Calculated properties

compound & case & method & result \\
\hline
the transition state of the gas-phase protolysis SiH2ClOH + H2O → SiH2(OH)2 + HCl & singlet path & ωB97X-D3(BJ) & r(Si–Cl) for the bond being broken 2.43 Å; Mayer bond order of the breaking Si–Cl bond 0.64; r(H–O) for the bond being broken 1.00 Å; Mayer bond order of the breaking H–O bond 0.84; Si-O distance (forming bond) 1.88 Å; Mayer bond index for the forming Si-O bond 0.64 \\
ligand-exchange intermediate for PtHCl(CO)2(g) + SiH4(g) → PtH2(CO)2(g) + SiH3Cl(g) & spin singlet, Pt-Cl retained and Pt-H formed, other reacting bonds absent & ωB97X-D3(BJ) & r_Si–Cl (bond formed during the reaction) 3.26 Å; Mayer bond order (MBO) of the Si–Cl bond created during the reaction 0.06 \\
TS of the ligand exchange NbH3Cl2(g) + SiH4(g) → NbH4Cl(g) + SiH3Cl(g) & on the singlet surface & ωB97X-D3(BJ) & Si-Cl distance (forming bond) 2.39 Å; Mayer bond index for the forming Si-Cl bond 0.61 \\
the transition state of the gas-phase ligand exchange Mo((CH3)3CN)2Cl2 + SiH3N(CH3)2 → Mo((CH3)3CN)2(N(CH3)2)Cl + SiH3Cl & singlet path & ωB97X-D3(BJ) & Si-Cl distance (forming bond) 2.06 Å; Mayer bond index for the forming Si-Cl bond 1.08 \\
gas-phase silylation reaction YCl3 + Si2Cl6 → Y(SiCl3)Cl2 + SiCl4 & - & ωB97X-D3(BJ) & interatomic distance R(Si-Cl) of the newly created bond in the second product 2.02 Å; Si–Cl Mayer bond order in the second product (new bond) 1.25; partial atomic charge of silicon in the second product (Hirshfeld method) 0.34 e \\
TS of the ligand exchange WH3(O)Cl(g) + SiH4(g) → WH4(O)(g) + SiH3Cl(g) & on the singlet surface & ωB97X-D3(BJ) & Si-Cl distance (forming bond) 2.34 Å; Mayer bond index for the forming Si-Cl bond 0.65 \\